Simulation summary

Crystal	Space group	Theory	Remark	vib. free energy (50 K) [meV/atom]	vib. free energy (100 K) [meV/atom]	vib. free energy (200 K) [meV/atom]	vib. free energy (298 K) [meV/atom]	vib. free energy (600 K) [meV/atom]	vib. free energy (1000 K) [meV/atom]
monoclinic ZnSn2F6	P2_1/c	r²SCAN	-	40	35	17	-12	-139	-367
Ga2SbP	I-42d	r²SCAN	-	36	32	14	-14	-142	-370
tetragonal HfZrC2	P4/mmm	r²SCAN	-	68	67	59	43	-39	-204
Rb	Im-3m	r²SCAN	At 298 K the displacement of Rb is too large for harmonic theory to hold	-2	-23	-82	-153	-416	-826
triclinic ZnTaO3F	P-1	r²SCAN	-	63	61	50	31	-65	-247
C6ON2S4F	Cmc21	r2SCAN+rVV10	-	111	109	101	86	15	-128
triclinic TlAuH2Cl8	P-1	r2SCAN+rVV10	-	56	50	27	-5	-142	-380
monoclinic lanthanum yttrium oxide (LaYO3)	P2_1/m	r²SCAN	-	54	52	41	21	-78	-267
tetragonal AgGaSiS4	I-4	r²SCAN	-	44	41	24	-2	-121	-337
rhombohedral PdGeF6	R-3	r²SCAN	-	57	55	44	25	-72	-257
CuFeCr4Se4S4	F-43m	r²SCAN	-	39	36	21	-4	-122	-337
orthorhombic iron dititanate (FeTi2O5)	Cmcm	r2SCAN+U	-	69	68	61	46	-34	-196